Computed values

InTbNa2Cl6 (space group R3)
functional: r²SCAN+rVV10
volume: 27.6 Å³/atom

Sn8NiY4 (space group Pmm2)
functional: DFT (r2SCAN)
elastic constant C44: 41.7 GPa
elastic constant C55: 38.0 GPa
elastic constant C66: 56.4 GPa